{"compound": "Al_i in amorphous Ti₄₂C₁₇N₄₁", "system": "inserted into the largest voids, then relaxed, average over sites", "method": "RPBE on r²SCAN geometries", "remark": "the same calculation in r2SCAN missed its lab check; a learned potential made the glass; some hops end in hardly any well; single hops understate the barrier to diffusion", "lowest hopping barrier (single jump) [eV]": 1.26, "solution energy at the easiest hop's saddle against bulk Al [eV]": 0.70}
{"compound": "SnFI + F⁻ channel of DEA to gaseous SnF₂I", "method": "CCSD(T)//ωB97X-D3(BJ)", "remark": "not checked against measurements", "reaction threshold energy from thermochemistry at 0 K [eV]": -0.38}
{"compound": "aqueous conversion of [Y(HO2)(H2O)6]²⁺ (distorted dodecahedral, singlet, ligand bound by 1 O and 1 OH, protonated at coordinated O) to [Y(HO2)(H2O)7]²⁺ (dodecahedral, singlet, ligand bound by 1 O, protonated at O)", "system": "balanced by liquid water; ligand, in any protonation state: peroxide", "method": "PBE0-D3(BJ)/SMD//B3LYP-D4 with no outer waters", "remark": "not checked against measurements", "standard free energy change ΔG° at 25 °C [kJ mol⁻¹]": 17.7}
{"compound": "diamond cubic Si", "system": "Cd in an interstitial position (Cdᵢ), spin magnetic moments of 1 and 0 μB in charge states +1 and 0, respectively, metastable in charge state +1", "method": "HISS", "remark": "one charge is never the lowest (negative U); such values missed their lab check", "vertical emission energy for radiative capture of an electron by the defect in charge state +1 [eV]": 0.51, "Franck-Condon photoionization energy for electron release from charge 0 [eV]": 1.40, "optical ionization energy (vertical) for hole detrapping from charge +1 [eV]": 0.91}
{"compound": "Y in place of Hf at the head-to-tail 90° domain wall on (011) in polar orthorhombic (Pca21) HfO2", "system": "a twin that exchanges b and c, by the operation (a,c,b), charge -1, defect at (0, 0, 0) of the non-polar parent's cell, one defect per 74 Å² of wall", "method": "LDA on r²SCAN+rVV10 geometries", "remark": "not checked against measurements; the periodic cell distorts the wall's potential step; uncorrected for its images' field, which can attract the wall", "Eb to the domain wall (positive if attractive) [eV]": 0.041, "defect energy offset between the two domains, magnitude [eV]": 0.001}
{"compound": "amorphous 1:1:2 indium-gallium-zinc oxide", "system": "O atom (bonded to 1 Ga and 2 Zn at 1.86 to 2.06 Å), quenched sample no. 3, free of defects", "method": "DFT-r2SCAN", "remark": "such values missed their lab check; a learned potential made the glass", "¹⁷O C_Q [MHz]": 3.70, "η (EFG)": 0.66}
{"compound": "2H-MoS₂", "system": "Mo vacancy (VMo), net magnetization 0 μB (q = 0), 1 μB (q = -1)", "method": "DFT-HSE06", "remark": "the spin is unsure; may be a broken-symmetry spin state; such barriers missed their lab check, and real ones can be far lower", "classical barrier for hole capture at charge state -1 (configuration-coordinate diagram) [eV]": 0.34, "ΔEb for h⁺ capture (Marcus), initial charge state -1 [eV]": 0.16}
{"compound": "bare Cu(111)", "system": "Al atom (bonded to 3 C, and to 3 Cu of the surface) of intact adsorbed AlEt3, coverage 1.14 per nm²", "method": "RPBE ΔSCF on r²SCAN+rVV10 geometries", "remark": "not checked against measurements", "core-level Al 2p3/2 binding-energy shift (relative to Al bonded to 3 C in gaseous AlEt3, after adding the adsorbate-free surface's work function) [eV]": -1.92}
{"compound": "Ag substituting for Si at the Σ11 (113)[1-10] symmetric tilt grain boundary in fluorite CoSi2", "system": "one solute atom per 0.94 nm²", "method": "DFT-r2SCAN", "remark": "not checked against measurements; the host has moments that may be an artifact; the fracture surfaces are metastable", "Rice-Wang strengthening energy per solute atom (positive = strengthening, negative = embrittling), solute in its most stable site on either fracture surface [eV]": -0.85, "Δ(2γ_int), solute at its most stable site on either fracture surface [J/m2]": -0.15, "E_seg^FS (substitutional in bulk CoSi₂ → lowest-energy site on either fracture surface, negative = bound) [eV]": -2.38}
{"compound": "NiAl (CsCl prototype), Σ3 (111)[11̄0] symmetric tilt grain boundary, Cl on Al site", "system": "one segregated atom for every 0.57 nm² of boundary", "method": "DFT-PBEsol", "remark": "not checked against measurements", "Rice-Wang strengthening energy per solute atom (positive = strengthening, negative = embrittling), solute in its most stable site on either fracture surface [eV]": -3.91}
{"compound": "fluorinated rutile SnO2(110), with 4.7 terminal F and 4.7 bridging F per nm², after replacing 1.6 O per nm² by 2 F each", "system": "1.29 nm² cell", "method": "r²SCAN+rVV10", "remark": "a rebuilt layer, which a real surface needn't reach; sensitive to the slab's thickness", "total number of ruptured back bonds in the cell": 1}
{"compound": "Pd adatom on freestanding pristine 1H-WSe₂ monolayer, biaxially stretched by 4%", "method": "HSE06+rVV10 on r²SCAN+rVV10 geometries", "remark": "not checked against measurements", "energy barrier for passing through the monolayer from the landing site [eV]": 2.27}
{"compound": "(110) twin interface in monoclinic ZrO₂", "method": "DFT-PBEsol", "remark": "from thin grains and few k-points, so it can be tenths of an eV off; the two grains' band edges are offset, which narrows the gap; a lower structure may exist", "highest occupied level relative to the bulk VBM [eV]": 0.01, "lowest unoccupied state relative to the bulk CB minimum [eV]": 0.27}
{"compound": "SiH₃* on Cl-precovered Mo(110), 8.9 Cl nm⁻²", "system": "in-plane cell area 1.12 nm²", "method": "r²SCAN+rVV10//rev-vdW-DF2", "remark": "the same calculation in rev-vdW-DF2 missed its lab check on clean surfaces; the layer rearranges into a higher form than its reference, and a lower one may exist", "formation energy relative to SiH₄(g) and H₂(g) [eV]": -0.01, "adsorption energy difference from the bare surface (positive if weaker) [eV]": 2.35}
{"compound": "gas-phase DEA channel SnF₃(OH) + e⁻ → SnF₃ + OH⁻", "method": "r²SCAN-D4//ωB97X-D3(BJ)", "remark": "not checked against measurements", "reaction threshold energy from thermochemistry at 0 K [eV]": 1.85}
{"compound": "dissociative ionization of gaseous Si(CF₃)Cl into Si(CF₃) + Cl⁺ + 2 e⁻ by electron impact", "method": "B2GP-PLYP-D3(BJ)//ωB97X-D3(BJ)", "remark": "not checked against measurements", "reaction threshold energy from thermochemistry at 0 K [eV]": 17.30}